Calculations on the band of the antisymmetric Si-O stretch of O bonded to two Si (one mode per cell) at the reacting site after the step O-H* + SiMe3(NMe2) → O-SiMe3* + HNMe2 on dried amorphous SiO2 slab with a free OH coverage of 1.4 per nm² and strained Si exposed at the surface (1.5 nm² cell) with rev-vdW-DF2 (remark: not checked against measurements; one small patch, and a learned potential made the glass; the product may have lower forms) yield an infrared intensity (per cell, field normal to the surface) of 140 km/mol.